Calculated properties

When EtOH adsorbed on Ge(100)-(2×1), with one SH and one H on each dimer, and every SH on the same side of the row (not dissociated, surface concentration 0.78E14 cm-2) is calculated with r²SCAN+rVV10, the net Bader charge on the adsorbate is -0.01 e and the vacuum level shift on adsorption is -0.31 eV.
When the insertion reaction SnCl2 + SiF2 → Sn(SiClF2)Cl in the gas phase is calculated with ωB97X-D3(BJ), the reaction entropy at 298 K and 1 bar is -155.1 J/(mol K) and the zero-point contribution to the reaction enthalpy is 7.3 kJ/mol.
We ran r²SCAN on iridium(IV) oxide (P42/mnm, No. 136) (rutile type, shear system (001)[010], other stress components held at zero) (remark: run without spin, though a magnetic state lies lower at the highest stress) and found that its distance between the Ir-O neighbours that the load stretches most (at 0% shear strain) is 1.994 Å, its distance between the Ir-O neighbours that the load stretches most (at 1.4% shear strain) is 1.997 Å, its distance between the Ir-O neighbours that the load stretches most (at 3.5% shear strain) is 2.002 Å, its distance between the Ir-O neighbours that the load stretches most (at 7% shear strain) is 2.012 Å, its distance between the Ir-O neighbours that the load stretches most (at 10.5% shear strain) is 2.021 Å and its distance between the Ir-O neighbours that the load stretches most (at 14% shear strain) is 2.032 Å.
We ran r²SCAN on the Σ3 (111) symmetric tilt grain boundary about [1-10] in f.c.c. Ag (tension ⊥ GB, T = 0 K, fixed lateral cell, 12-site bicrystal, min. width 2.9 Å, GB–GB distance 14 Å, E_cut 450 eV, ε vs. clean bicrystal length, tension > 0) (remark: not fully relaxed) and found that its normal stress (at 18.75% strain) is 9.1 GPa, its normal stress (at 19.5% strain) is 8.2 GPa and its normal stress (at 24% strain) is 8.9 GPa.